When NbWPt2 in No. 47 is calculated with AM05, the D(E) averaged from about 0.2 eV below to about 0.2 eV above EF is 0.754 states/eV per atom and the ⟨vF⟩ is 4.068 10⁵ m/s. When CaBeSe2 in No. 8 is calculated with HSE12s, the theoretical Eg^dir is 2.844 eV. When MoNi2 in Cmcm is calculated with PBEsol, the theoretical VBM–CBM gap is 0.0 eV. When In2SnTeO8 in No. 65 (under 2 GPa pressure) is calculated with PBEsol, the theoretical Eg^dir is 0.650 eV.